DFT results

the gas-phase dissociative ionization e⁻ + Ta(SiMe3)Cl4 → TaCl4 + SiMe3⁺ + 2 e⁻ by B2GP-PLYP-D3(BJ)//ωB97X-D3(BJ) (remark: not checked against measurements) => minimum energy thermochemically required for the reaction at 0 K 8.46 eV
CF2 adsorbed on the bare (111) facet of Cu, not dissociated, surface concentration 1.14E14 cm-2 by r²SCAN+rVV10 (remark: this method missed its lab check) => energy of adsorption, negative when adsorption is favorable -1.67 eV
(110) NiF2 surface, reaction Ni(acac)* + F* + Sn(acac)2(g) → Ni(acac)2* + SnF(acac)(g) at a top Ni atom (originally bonded to 5 F), 1.20 nm² supercell by ωB97M-V//r²SCAN+rVV10 (remark: not checked against measurements; crowded by its periodic images) => ligand uptake energy (negative = exothermic) 0.05 eV
hexagonal Rh6Sn4B (No. 194), cell and coordinates from the r²SCAN meta-GGA by r²SCAN + SOC => a-axis ρ₀λ figure of merit in the constant-mean-free-path approximation 48.4 ×10⁻¹⁶ Ω m², ρ₀λ product along c (constant mean free path approximation) 23.1 ×10⁻¹⁶ Ω m², product of bulk resistivity and electron mean free path ρ0λ (constant λ, conductivity averaged over directions) 35.5 ×10⁻¹⁶ Ω m²
amorphous sp²-bonded BN, one He atom, at one cell's bottleneck, in a ring of 6 B and 6 N atoms, centred 1.81 Å from the nearest atom of the undisturbed glass, closest contact He to N 2.02 Å by r²SCAN on r²SCAN+rVV10 geometries (remark: not checked against measurements; the glass is a bond-switching model) => ETS − E_gas for permeation (TS: highest point of the easiest path through the glass, gas: free-gas reference state) 1.66 eV, bottleneck energy of the easiest diffusion path through the glass, relative to the most stable site 1.66 eV
wurtzite GaN with Mg on 4.17% of the cation sites and Ti on 4.17% of the cation sites, stress-free, one quasi-random Ga44Mg2Ti2N48 cell by hybrid DFT (HSE06) (remark: not checked against measurements) => static dielectric tensor component ε11 = ε22 at constant strain (3 ∥ c) 9.56, c-axis static dielectric constant, strain-clamped 10.77
4H-SiC/SiO2 heterostructure formed on the polar faces, O atom (bonded to 1 C at 1.39 Å and 1 Si at 1.64 Å with an angle of 104°; bonded to the added C; 2.0 Å into the amorphous SiO2 from the interface at the C face (000-1) of 4H-SiC) at interstitial C (charge -1; spin moment 1 μB; 1.8 Å into the amorphous SiO2 from the interface at the C face (000-1) of 4H-SiC) in a stack by PBEsol ΔSCF on HSE06 geometries (remark: atoms' shifts narrowly missed their lab check; one small model of the interface) => initial-state component of the O 1s CLS vs. the same atom in the defect-free cell -0.30 eV, final-state relaxation contribution to the O 1s BE shift vs. the same atom with no defect -0.30 eV
amorphous SiO2 with 4.1 OH per nm², reaction MoCl5 → MoCl4* + Cl*, 1.45 nm² cell by HSE06-D3(BJ)//r²SCAN+rVV10 (remark: not checked against measurements; one patch of a glass that a learned potential made; the slab has a lower form) => reaction energy to the adsorbed products, relative to the separated reactants -1.24 eV
Ta5GeB2 (I4/mcm), r2SCAN structure by r²SCAN + SOC + Boltzmann transport with a constant mean free path (remark: the same calculation in r2SCAN missed its lab check) => apparent charge-carrier density from the modulus of the mean Hall constant at 295 K 1.25 ×10²² cm⁻³, Hall mobility per nanometre of carrier mean free path (T = 295 K) 2.46 cm2/V·s
m-HfO2, Sr substitutional on Hf (Sr_Hf), total magnetic moment 0 μB for q = 0 and 1 μB for q = -1, metastable configuration at q = -1 by HISS (remark: one charge is never the lowest (negative U); such values missed their lab check) => E(q = -1, Req of q = 0) − E(q = -1, Req of q = -1) 4.38 eV
single Na atom on S-deficient freestanding monolayer 1H-WS2, two neighbouring S atoms removed from the top surface by rev-vdW-DF2 on r²SCAN+rVV10 geometries (remark: the same calculation in r2SCAN+rVV10 missed its lab check) => binding energy at the most stable site, relative to the free atom (positive = bound) 1.98 eV, ETS − E_free atom for penetration through the sheet 5.49 eV, ΔE at the most stable site, relative to an adatom on the defect-free sheet -1.22 eV, energy change from an adatom on the pristine sheet to the transition state for crossing the sheet 6.24 eV
gas-phase reaction AlH2(iPr-amd) → AlH2(CH3) + CH3CH(CH3)NC(CH3)NCHCH3, iPr-amd: N,N'-diisopropylacetamidinate by transition-state theory on ωB97M(2)//PBE0-D3(BJ) with Lindemann falloff (remark: the same calculation in ωB97M-V missed its lab check on main-group rates; the saddle lies below the separated products; a bond opens before this saddle, over an unknown barrier) => upper bound on the rate constant as log10(k/s⁻¹), 300 °C, 100 Pa N2 -8.5
gas-phase reaction SnH3Br → SnH2 + HBr by ωB97M-V//PBE0-D3(BJ) (remark: not checked against measurements) => enthalpy of activation at 298 K (one step) 198.6 kJ mol⁻¹, ΔG^‡ for one step at 298 K, 1 bar 194 kJ mol⁻¹, ΔG^‡ for one step at 500 K, 1 bar 192 kJ mol⁻¹, ΔG^‡ for one step at 700 K, 1 bar 190 kJ mol⁻¹
HfO2:Ce (Pca2₁, Ce on 9.38% of cation sites), cell and ions relaxed to zero stress, single Hf29Ce3O64 SQS cell, single-domain state, 1 along the long axis, 3 along P measured from the fluorite phase by DFT (r2SCAN) (remark: not checked against measurements) => d33 -2.0 pm/V, d31 -3.7 pm/V, d32 -1.5 pm/V, d15 -3.1 pm/V, d24 7.0 pm/V, d33,f with in-plane substrate clamping, along c -3.58 pm/V
bare RuAl(110), surface Ru atom (bonded to 6 Al and 4 Ru, and to C and Al of the adsorbate; 0.1 Å above the adsorbate-free surface's top heavy atom) beside reacted AlMe2(OiPr) (split into C4H10AlO (on Al and Ru) and CH3 (on Ru)), coverage 1.00 per nm² by PBEsol ΔSCF on r²SCAN+rVV10 geometries (remark: its lab check passed, but had no case like this; other products may be lower) => binding energy offset of the ruthenium 3d5/2 photoemission peak from the substrate's own peak 0.19 eV
rutile SnO2, Ga substitutional on Sn (Ga_Sn), charge +1, spin 1, about C2v symmetry, nucleus: Sn with 6 O at 2.01 to 2.19 Å, 2.19 Å from the atom with the most spin, mean of 2 alike by hybrid DFT (HSE06) (remark: the isotropic part lacks core polarization) => A(¹¹⁹Sn) principal value (smallest in magnitude) 54.2 MHz, intermediate-magnitude principal component of the tin-119 hyperfine interaction 56.0 MHz, largest-magnitude principal value of the ¹¹⁹Sn hyperfine tensor 62.4 MHz
interstitial O at the metastable form of the coincidence interface of Si-terminated NiSi2(111) with N-terminated TiN(111), most stable interstitial site, one solute atom per 0.88 nm², matched at 7:12 surface cells, rotated by 10.9°, TiN strained by -2.8% and -2.8% by DFT (r2SCAN) (remark: not checked against measurements; an idealized interface, with no sites tried inside the TiN; the clean interface may be only metastable) => segregation energy relative to an interstitial site in bulk NiSi2 (negative = favourable) -1.59 eV
SiH3(NMe2) adsorbed on diamond(100)-(2×1), with one H on each dimer atom, not dissociated, surface concentration 0.99E14 cm-2 by HSE06-D3//r²SCAN+rVV10 (remark: not checked against measurements) => energy of adsorption, negative when adsorption is favorable -0.43 eV
OH-terminated a-MoO3 (4.1 OH/nm²) as a model for molybdenum native oxide, bis(ethylcyclopentadienyl)ruthenium adsorbed, surface cell area 1.46 nm² by rev-vdW-DF2//r²SCAN+rVV10 (remark: not checked against measurements; an electron probably moves on adsorption; its electronic state is in doubt; one patch of a glass that a learned potential made; the adsorbed molecule is an ion) => molecular adsorption energy, E(surface + molecule) − E(surface) − E(molecule) -1.18 eV
the gas-phase reaction Ta(CH2SiMe3)Cl4 → TaCl4 + CH2SiMe3 by a collision-limit estimate on CCSD(T)//PBE0-D3(BJ) (remark: not checked against measurements) => log10 of an upper bound on the high-pressure rate constant in s⁻¹ at 200 °C -6.6, log10 of an upper bound on the high-pressure rate constant in s⁻¹ at 300 °C -1.8, log10 of an upper bound on the high-pressure rate constant in s⁻¹ at 400 °C 1.6
initially clean Ge(100)-p(2×2) with buckled dimers after adsorption of 3.1 HF molecules per nm², removal of one surface atom as GeF2(g), 1.28 nm² supercell by rev-vdW-DF2//r²SCAN+rVV10 (remark: not checked against measurements; an upper bound) => lowest removal energy found among the sites, with any ligands supplied by the surface 2.51 eV
AlHMe2 adsorbed on Ru(0001), with a quarter layer of O in hcp hollows (2×2), coverage 0.99 per nm², reacted: split into AlCH4 (on O and Ru) and CH3 (on Ru), 1 Al-C bond opened by rev-vdW-DF2 (remark: not checked against measurements; counts from the monomer, though the vapour can be largely dimers; other products may be lower) => adsorption energy with surface reaction, referenced to the gas-phase molecule (exothermic negative) -2.87 eV
host Zn-O bond close to the interface of an amorphous SiO2 film on amorphous InGaZnO4, 0.6 Å into the amorphous SiO2 from interface 1, total charge 0, reaction: among the atoms of Zn-O + NH3, a step that breaks In-O, In-O, Zn-O, Zn-O, Zn-O, Si-N and N-H and forms In-O, Zn-N, Zn-O, Zn-N and O-H by HISS (remark: one path at one site in one model; a more direct path may be much lower; may include a change elsewhere in the stack; not checked against measurements) => forward barrier height 4.12 eV, barrier height for the reverse reaction 1.73 eV
the reaction CH3NH* → CH3* + NH* on Co/Si-terminated CoSi2(110) by optB88-vdW//rev-vdW-DF2 (remark: the same calculation in rev-vdW-DF2 missed its lab check) => transition-state energy relative to the adsorbed reactant 2.13 eV